r²SCAN+rVV10 predicts that triclinic C₁₂H₁₈N₂Zn in P1̄ has a theoretical smallest direct gap of 2.61 eV.

HSE06 predicts that monoclinic Na₆(PO₄)₂·H₂O in C2/c has a theoretical smallest direct gap of 6.46 eV and a theoretical Eg^SOC of 6.46 eV.